Computed values

## single Au atom on suspended 1H-MoS2 monolayer with a 21.8° 5-7 tilt grain boundary having S-S bonds
r2SCAN+rVV10 results
remark: not checked against measurements
through-sheet diffusion barrier from the deepest site: 1.17 eV

## adsorbed cyclo-CH2CH2CH2CH2CH2CH2CH2CH on the (0001) surface of ruthenium
optB88-vdW//rev-vdW-DF2 results
remark: the same calculation in rev-vdW-DF2 missed its lab check
E_form using CH4 gas and H2 gas as references: 5.09 eV

## non-polar Pbcn phase of HfO2 with 3.12% of the cations replaced by Sn, stress-free, Hf31SnO64 SQS supercell, one configuration
DFT-PBEsol results
remark: not checked against measurements
ΔE vs. Pca2_1: 52.0 meV per formula unit

## amorphous Ga2O3, Ga atom (bonded to 5 O; 3.49 Å from the defect) at an O vacancy holding one H (charge -1; as H on metal; the missing O was bonded to 3 Ga; nearest metals Ga at 1.6 Å, Ga at 1.6 Å, Ga at 2.1 Å, Ga at 3.3 Å and Ga at 3.4 Å)
HSE06 on r2SCAN geometries results
remark: such values missed their lab check; a learned potential made the glass; metals trap two of the electrons, and in HSE06 such forms are almost never as stable as charge +1
NQCC C_Q for Ga-71: 10.2 MHz

## reaction 3 Rh(Me-amd)(CO)2(g) + 2 Si2H6(g) → Rh3Si4(s) + 3/2 CH3CHNCH3(g) + 3/2 CH3NCCH2(g) + 3 HCN(g) + 6 CO(g) + 9 H2(g), Me-amd: N,N'-dimethylacetamidinate
rev-vdW-DF2 results
remark: this method missed its lab check, putting depositions too far uphill
reaction energy from total electronic energies: 5.65 eV
reaction free energy at 200 °C with each gas at 1 bar: -5.83 eV
reaction free energy at 300 °C with each gas at 1 bar: -7.88 eV
reaction free energy at 400 °C with each gas at 1 bar: -9.94 eV

## monoclinic HfO2 (P21/c), interstitial F, charge -1, atom: Hf with 7 O at 2.05 to 2.29 Å and 1 F at 2.14 Å, 2.1 Å from the defect
HSE06 ΔSCF on r2SCAN geometries results
remark: such values missed their lab check, which had only other elements; the frozen core may make Hf's shifts 10 to 20% too large
change in hafnium 4f binding energy from its perfect-crystal value: -0.19 eV

## zinc incorporated at one Si lattice site 4.5 Å beneath the IrSi(011) surface (Si-terminated), crystal axes b, a, c in order of increasing length
BEEF-vdW on rescaled rev-vdW-DF2 geometries results
remark: the same calculation in rev-vdW-DF2 missed its lab check on pure metals
substitution energy E_sub (Zn on the Si site, elemental solid reference states): 1.68 eV

## non-crystalline Ga-Zn oxide of metal composition Ga:Zn = 1:5, O atom (bonded to 1 Ga and 2 Zn; to 1 Ga and 3 Zn without the defect; 3.70 Å from the defect) at an O vacancy (charge +2; the missing O was bonded to 1 Ga and 2 Zn; nearest metals Zn at 2.0 Å, Ga at 2.0 Å, Zn at 2.5 Å, Zn at 3.2 Å and Ga at 3.2 Å)
DFT (r2SCAN) results
remark: not checked against measurements; a learned potential made the glass; without the cell's charged background, about 0.2 eV higher per unit of positive charge; with the core hole its sign may differ
O 1s BE shift (initial state only) vs. mean O BE of the defect-free film: 0.21 eV
O 1s binding energy shift without final-state effects, relative to the same atom in the absence of the defect: -0.17 eV

## gaseous FeBr2⁺, sextet, cation of: iron dibromide
ωB97X-D3(BJ) results
iron–bromine distance (centre to ligand): 2.187 Å
bromine–iron–bromine angle: 140 deg

## YAl3N4 (Cm), lanthanum-on-aluminum substitution, ordered alloy, Wyckoff position 2a, coordinated by 4 N at an average distance of 1.96 Å
DFT (r2SCAN) results
nearest-neighbour La–N distance, charge state 0: 2.33 Å
off-centre displacement of the La atom at charge 0: 0.05 Å

## HfSiO4 on Si(001), Hf atom (bonded to 6 O at 1.94 to 2.31 Å; 3.1 Å into the amorphous HfSiO4 from the interface) in a stack
hybrid DFT (HSE06) results
remark: one small model of the interface
ground-state intrinsic atomic orbital (IAO) charge on the hafnium atom: 1.69 e

## amorphous InGaZnO_x (In/Ga/Zn molar ratio 2/1/1), In atom (bonded to 6 O at 2.10 to 2.65 Å), quenched structure 6, no defects
DFT (r2SCAN) results
remark: such values missed their lab check, which had only other elements; a learned potential made the glass
C_Q(¹¹⁵In): 256 MHz
EFG asymmetry parameter η: 0.29

## supported Ta_2 cluster on 1L HfS2 (1T polytype), most stable configuration found, no reaction with the surface
r2SCAN+rVV10 results
remark: this method missed its lab check; rests on an intact structure that is metastable against reacting with the surface
energy per atom to break the cluster up completely into isolated adatoms on the surface: -0.39 eV
detachment energy of one atom to an isolated adatom: -0.78 eV
E/atom above the bulk metal: 3.51 eV
cluster binding energy per atom with respect to atoms in vacuum (> 0 if bound): 4.79 eV

## amorphous InGaZnO_x (In/Ga/Zn molar ratio 10/1/1), Ga atom (bonded to 4 O; 2.39 Å from the defect) at interstitial H (charge -1; as a hydroxyl; nearest metals Ga at 2.4 Å, In at 2.8 Å, In at 3.0 Å, In at 3.1 Å and In at 3.1 Å)
LAK on r2SCAN geometries results
remark: such values missed their lab check; a learned potential made the glass; metals trap two of the electrons, and in HSE06 such forms are almost never as stable as charge +1; includes a lasting rearrangement of the glass
NQCC C_Q for Ga-71: 12.2 MHz

## additional rhodium atom in the amorphous Ru50Zr50 matrix, initially placed in the largest voids and relaxed, averaged over sites
DFT (r2SCAN) results
remark: a learned potential made the glass
electrons lost by Rh at its resting site (Bader analysis): -1.33 e
Bader volume of Rh at rest: 21.2 Å3
atomic magnetic moment of Rh at a local energy minimum: 0.0 Bohr magnetons
separation of the rhodium atom from its closest neighbor in the relaxed state: 2.57 Å

## Cu 4-atom cluster on dimerized Si(100)-(2×1) carrying a single H on every dimer atom, most stable configuration found, no reaction with the surface
r2SCAN+rVV10 results
remark: this method missed its lab check; an atom lies within the surface; includes the cost of raising sunken adatoms to the surface; rests on an intact structure that is metastable against reacting with the surface; the flat form isn't level
energy per atom to break the cluster up completely into isolated adatoms on the surface: 0.54 eV
detachment energy of one atom to an isolated adatom: 0.95 eV

## Pca2_1 ZrO2 (001) slab in vacuum (4 cation layers), P ∥ c, F⁻(ads) on the P+ face and substitutional F_O on the P− face, 1 of each per 27 Å² cell
r2SCAN+rVV10 results
remark: the same calculation in HSE06 missed its lab check; the k-mesh can miss a band edge
ionisation energy I from bulk E_v at the surface with positive bound charge: 6.78 eV
bulk-referenced ionization potential of the negatively polarized surface: 7.90 eV

## interstitially incorporated N2 molecule in amorphous InGaZnO4 prepared by melt quenching at 3 K/ps, site: beside a void, form at q = 0: N2 molecule, metal bonds: In at 2.54 Å on the first N, none on the second N, E_C − E_F = 0 eV, reference: N2(g)
hybrid DFT (HSE06) results
remark: a learned potential made the glass; not checked against measurements; without dispersion; one site in one model
formation energy in charge state 0: 1.51 eV

## a rearranged form of bare β-Si3N4(0001), after replacing 2 N by 3 O at 0.7 places per nm², 1.50 nm² cell
r2SCAN+rVV10 results
vacuum level shift relative to the unmodified surface, referenced to the electrostatic potential deep in the slab: 0.06 eV

## gas-phase dissociation LaHEt2⁻ → LaEt2⁻ (rearranged) + H
ωB97M-V//ωB97X-D3(BJ) results
remark: not checked against measurements
dissociation energy at 0 K: 2.83 eV

## wurtzite AlN with Mg on 12.5% of the cation sites and Hf on 12.5% of the cation sites, with the dopants filling whole columns along c, stress-free, Al36Mg6Hf6N48 cell
r2SCAN+rVV10 results
remark: not checked against measurements
a lattice parameter: 3.206 Å
c-axis lattice parameter: 4.992 Å

## surface reaction TaF5_ads + Al_ads → TaF4_ads + AlF_ads on Al-terminated Al3Ta(110)
harmonic transition-state theory on r2SCAN+rVV10//rev-vdW-DF2 results
remark: the same calculation in rev-vdW-DF2 missed its lab check on barriers
log10 k_fwd (s⁻¹ per site, unit coverages) at 200 °C: 4.7
log10 k_fwd (s⁻¹ per site, unit coverages) at 300 °C: 6.2
log10 k_fwd (s⁻¹ per site, unit coverages) at 400 °C: 7.3
log10(k_rev/s⁻¹) at 300 °C, per site at unit coverages: 6.4

## Br adatom defect in free-standing monolayer h-BN
rev-vdW-DF2 results
remark: such values missed their lab check
acceptor level (0/-1) above E_v: 1.85 eV
position of the 0/-1 defect transition level relative to E_vac: -4.12 eV

## NiSi(111) surface reaction SiI3N(C(CH3)(NCH(CH3)2))(CH(CH3)2) → iPr-amd + SiI3 (Ni/Si termination, all species adsorbed), iPr-amd: N,N'-diisopropylacetamidinate
harmonic transition-state theory on optB88-vdW//rev-vdW-DF2 results
remark: the same calculation in rev-vdW-DF2 missed its lab check on barriers; only an estimate, as no saddle converged
log10(k_rev/s⁻¹) at 300 °C, per site at unit coverages: -8.8
log₁₀ of the surface reaction probability per collision from the gas phase at 300 °C: -0.1